wurtzite BeO, +1% strain applied along the [1-100] axis by evGW0@r2SCAN => calculated smallest direct gap 11.12 eV; vs experiment: unstrained BeO (P63mc): band gap 10.6 eV
chalcopyrite CuGaS2, uniaxial ε_[110] = -3%, ε⊥ = 0 by r2SCAN => lowest optical phonon at the zone centre (negative if imaginary) 82.36 cm⁻¹
Be1 Te1 (space group F-43m) by AFQMC => cohesive energy 3.490 eV/atom; vs experiment: cohesive energy 661 kJ/mol (heats of formation)
Na2CdGeTe2Se2 (space group C2) by PBEsol => transverse speed of sound in a polycrystal 1.496 km/s, elastic Debye temperature 165.2 K
ordered RbI0.5Cl0.5 (space group Amm2) by r2SCAN+rVV10 => formation energy -2.05 eV/atom
Ca1 Ge1 O1 (space group P4/nmm) by PBEsol => lowest optical phonon at the zone centre (negative if imaginary) -101.5 cm⁻¹
Na2Ga2S3Se (space group C2) by r2SCAN => lowest optical phonon at the zone centre (negative if imaginary) 77.42 cm⁻¹
Ag1 Ba1 In2 Zn1 (space group I4mm) by HSE06 => formation energy -0.34 eV/atom
Au1 In2 Ti1 (space group P4/mmm), -2.4% strain applied along the [001] axis by r2SCAN => lattice constant a 4.363 Å, lattice constant c 3.995 Å, density 10.36 g/cm³, mean distance to the nearest neighbour 2.958 Å, shortest distance from Ti to its first shell of neighbours 2.958 Å, longest distance from Ti to its first shell of neighbours 3.085 Å
Ti6CuPd (space group Pm-3) by rev-vdW-DF2 => density of states within about 0.2 eV of the Fermi level 1.353 states/eV per atom
Cl1 Li1 O2 (space group Cmcm) by GW (G0W0 from HSE06) => calculated smallest direct gap 7.791 eV
Al1 Ga1 N1 P1 (space group Pmc21), at 3 GPa by BLYP+D3(BJ) => calculated band gap 0.38 eV
ordered Ta0.25Nb0.75 (space group P4/nmm), with the lattice vectors of TaW3 by PBEsol => density of states within about 0.2 eV of the Fermi level 1.359 states/eV per atom
Ca3 Ga1 Zn2 (space group P4/mmm), (100) in-plane biaxial strain of +1%, no out-of-plane cell relaxation by HISS => density of states within about 0.2 eV of the Fermi level 0.476 states/eV per atom
Fe1 Ti2 (space group Cmcm) by r2SCAN => lowest optical phonon at the zone centre (negative if imaginary) 136.9 cm⁻¹
Ir2 Nb1 (space group I4/mmm) by r2SCAN => density 16.77 g/cm³, mean distance to the nearest neighbour 2.715 Å, lattice constant a 3.351 Å, lattice constant c 8.415 Å, mean distance from the Ir site to its 10 nearest neighbours 2.770 Å